DFT results

[r2SCAN+rVV10] freestanding (110)-oriented tetragonal Hf₀.₅Zr₀.₅O₂ (P42/nmc) thin film with a thickness of 4 cation layers, indexed on a 3.6 × 3.6 × 5.2 Å cell, Hf and Zr in alternate planes, with 2 H2O taken up on each face per 26 Å² cell (remark: not checked against measurements): relative energy (references: bulk monoclinic P21/c and free H₂O, 0 K) = -2.2 meV per cation, bulk energy difference ΔE, parent phase minus monoclinic (P21/c) phase = 94.9 meV per cation